Calculated properties

[r2SCAN] Ge at the Σ13 (431)[1̄11] STGB in bcc Mo, Mo substitutional site, 2.3 Å off the boundary plane, 1 solute/1.01 nm² (remark: this method missed its lab check): segregation energy from a substitutional site in bulk Mo (negative if bound) = -0.32 eV